Q: What does DFT (PBEsol) give for RbNaAg2Te2 (space group P-3m1)?
A: The formation energy is -0.6 eV per atom.

Q: What does r2SCAN meta-GGA give for BaLuCuS2Se (space group Cmcm)?
A: The hole mass (harmonic mean over directions) is 0.630 m_e.

Task: estimate the PET-OMat-S (machine-learned potential) result for Fe3CoNi4 (space group P4/mmm).
Answer: volume 11 Å³ per atom

Task: estimate the r2SCAN meta-GGA result for IrPd3 (space group Pm-3m).
Answer: shear modulus (Hill average) 90.75 GPa, Young's modulus (Hill average) 240.8 GPa, elastic constant C11 313.0 GPa, elastic constant C12 191.4 GPa, elastic constant C44 118.7 GPa and Poisson's ratio (Hill average) 0.327